When bis(ethylbenzene)molybdenum adsorbed on a full inhibitor layer of (dimethylamino)trimethylsilane (bound by SiMe3(NMe2) + H* → SiC3H9* + C2H7N; 2.8 per nm²), less one molecule per cell, on a-SiO2 with a surface OH coverage of 4.1 per nm² (in-plane cell area 1.45 nm²) is calculated with ωB97M-V//r²SCAN+rVV10 (remark: not checked against measurements; one patch of a glass that a learned potential made; the slab has a lower form), the molecular E_ads, negative for exothermic adsorption is -0.99 eV.
We ran optB88-vdW//r²SCAN+rVV10 on tricarbonyl(trimethylenemethane)ruthenium adsorbed on a full inhibitor layer of pyridine (bound by pyridine → C5H4N* + ½ H2; 4.7 per nm²), less one molecule per cell, on bare W(110) (1.48 nm² cell) (remark: not checked against measurements) and found that its molecular E_ads, negative for exothermic adsorption is -0.76 eV.
We ran HSE06-D3(BJ)//r²SCAN+rVV10 on Mo(CO)6 adsorbed on a full inhibitor layer of acetylacetone (enol) (bound by Hacac + OH* → C5H7O2* + H2O; 3.6 per nm²), less one molecule per cell, on a-Al2O3 with a surface OH coverage of 7.2 per nm² (in-plane cell area 1.11 nm²) (remark: not checked against measurements; one patch of a glass that a learned potential made; the slab has a lower form) and found that its molecular E_ads, negative for exothermic adsorption is -0.53 eV.
When (cyclopentadienyl)tris(dimethylamido)hafnium adsorbed on a full inhibitor layer of iodoethane (bound by EtI → C2H4* + I* + ½ H2; 2.5 per nm²) on clean ruthenium (0001) surface (in-plane cell area 1.57 nm²) is calculated with optB88-vdW//r²SCAN+rVV10 (remark: not checked against measurements), the molecular E_ads, negative for exothermic adsorption is -1.00 eV.
We ran HSE06-D3(BJ)//r²SCAN+rVV10 on tricarbonyl(trimethylenemethane)ruthenium adsorbed on a full inhibitor layer of bis(dimethylamino)dimethylsilane (bound by SiMe2(NMe2)2 + H* → SiC4H12N* + C2H7N; 2.0 per nm²), less one molecule per cell, on β-Si3N4(0001) surface with OH and NH densities of 6.0 and 6.0 nm⁻², respectively (in-plane cell area 1.50 nm²) (remark: not checked against measurements; the slab has a lower form) and found that its molecular E_ads, negative for exothermic adsorption is -0.80 eV.